Calculated properties

compound  case  method  remark  energy change on moving the solute from a substitutional site in bulk Mo to the most stable segregation site [eV]
Ti at the Σ19 (116)[1-10] symmetric tilt grain boundary in bcc Mo  one solute atom per 0.61 nm²  RPBE  the same calculation in r2SCAN missed its lab check  -0.11